Simulation summary

Crystal; Case; Functional; Remark; Formation energy for E_F in the middle of the band gap [eV]; Stable charge state q at midgap E_F [e]
monoclinic zirconium oxide; barium at the zirconium position, each chemical potential set to the energy per atom of the pure element; rev-vdW-DF2 with HSE06 band edges; "not converged with the cell's size; not checked against measurements"; 5.93; -2